DFT results

Within revPBE+D3(BJ), a 2D slab of ordered BiSbTe0.5Se2.5 is found to have a VBM depth below vacuum of 5.58 eV. A (110) film of GaSb (about 9 Å thick) was studied in DFT (PBE), where its VBM depth below vacuum equals 4.53 eV.